DFT results

PbSiN2 in P3m1, (0001) plane strained biaxially by -0.5% by PBE+D3(BJ) (remark: doubtful) → electron effective mass m* 0.59 m_e
La2YAl3O9 in Cmmm by r2SCAN meta-GGA → electron effective mass m* 0.53 m_e
Ga2BP3 in Imm2 by GLLB-SC → electron effective mass m* 0.35 m_e
6R-PbI2 in R-3m by DFT-LDA → electron effective mass m* 0.32 m_e
RbCs4F3Br2 in P4/mmm by DFT (PBEsol) → electron effective mass m* 0.41 m_e
C5SnN8 in I-4 by DFT (PBEsol) → electron effective mass m* 1.21 m_e
MoWS2Se2 in P-6m2 by DFT-LDA → electron effective mass m* 0.49 m_e
zinc-blende SiC by revPBE → electron effective mass m* 0.29 m_e [expt.: electron mass 0.31 m_e (zincblende)]
MgLu2TiO6 in P4/mmm by DFT (PBE) → electron effective mass m* 0.55 m_e
CaCdF4 in P4/mmm, (100) plane strained biaxially by -0.8% by DFT (PBE) → electron effective mass m* 0.51 m_e
Ta3VO10 in Pm by WC (remark: doubtful) → electron effective mass m* 1.68 m_e
BaPbHf2O6 in P4/mmm, under 7.5 GPa pressure by r2SCAN+rVV10 → electron effective mass m* 0.79 m_e
SiO2 in C2 by DFT (PBEsol) → electron effective mass m* 0.54 m_e [expt.: SiO2 (amorphous): electron mass 0.5 m_e (film, tunnelling effective mass, thermally grown thin oxide, Fowler-Nordheim tunnelling)]
K2Na2OCl2 in I4/mmm by PBE+D3(BJ) → electron effective mass m* 0.45 m_e
ordered GaP0.4As0.6 in Cm by DFT (PBEsol) → electron effective mass m* 0.06 m_e
CsLiAu2Cl6 in I-4m2 by r2SCAN meta-GGA → electron effective mass m* 0.17 m_e